First-principles data

rhombohedral GeSeSnTe(11-20) slab (R3m, no. 160), 10.5 Å slab | DFT (r2SCAN) | conduction band minimum below the vacuum level 4.10 eV
cubic AlFeMnTi (F-43m, no. 216), lead substitutional on aluminum (Pb(Al)), 1/8 substitution | r²SCAN+rVV10 (remark: doubtful) | DOS near EF (about ±0.4 eV) 0.562 states/eV per atom | degree of spin polarisation around EF -12.46 % | net spin magnetisation per cell 33.65 Bohr magnetons | highest spin magnetic moment among all atomic sites 3.397 Bohr magnetons
MnAl (Pm-3m) | DFT (r2SCAN) | DOS near EF (about ±0.4 eV) 0.507 states/eV per atom | degree of spin polarisation around EF -39.35 % | highest spin magnetic moment among all atomic sites 3.377 Bohr magnetons [measured: MnAl (τ, P4/mmm): ordered moment 1.94 μB (for Mn)]
BaVSnF6 (P1), neutral Sn interstitial, 27-atom cell, from the pure elements | hybrid DFT (HSE06) (remark: doubtful: it includes the strain energy of another functional's geometry) | formation enthalpy 4.30 eV
rhombohedral Ba₃La₃MgSe₈ (R-3m, no. 166), neutral magnesium-on-selenium antisite (Mg(Se)) (5-fold site), cell size N_atoms = 30 | DFT (r2SCAN) | DOS near EF (about ±0.4 eV) 0.358 states/eV per atom
monoclinic AgBr₂I (C2/m, no. 12), mercury substitutional on silver (Hg(Ag)), 1/8 substitution | hybrid DFT (HSE06) | calculated largest eigenvalue gap in the neighborhood of the Fermi level 0.369 eV | calculated HOMO-LUMO energy gap ΔEHL 0.000 eV
rhombohedral As₂In₅N₃(11-20) slab (R-3m, no. 166), 6.9 Å slab | hybrid DFT (HSE06) | calculated band gap Eg 0.00 eV
monoclinic Co₃Ru₂(100) slab (C2/m, no. 12), 3.6 Å slab | DFT (LDA) | WF 5.07 eV
tetragonal GeS₃Sc₄(100) slab (I4/mmm, no. 139), 13.1 Å slab | hybrid DFT (HSE06) | calculated band gap Eg 0.00 eV
tetragonal Cs₂H₄Pd (P4₂/mnm, no. 136) | DFT-PBEsol | mean atomic volume 23.2 A^3/atom
orthorhombic As₂Sr₃(010) slab (Immm, no. 71), 11.9 Å slab | DFT (LDA) | surface energy σ 0.56 J m-2
tetragonal Al₄Fe₃Pt (P4/mmm, no. 123), neutral platinum-on-iron antisite (Pt(Fe)) (site 2 of 3), cell size N_atoms = 32 | DFT (r2SCAN) (remark: doubtful) | DOS near EF (about ±0.4 eV) 0.421 states/eV per atom | degree of spin polarisation around EF -31.57 % | net spin magnetisation per cell 8.506 Bohr magnetons | highest spin magnetic moment among all atomic sites 2.634 Bohr magnetons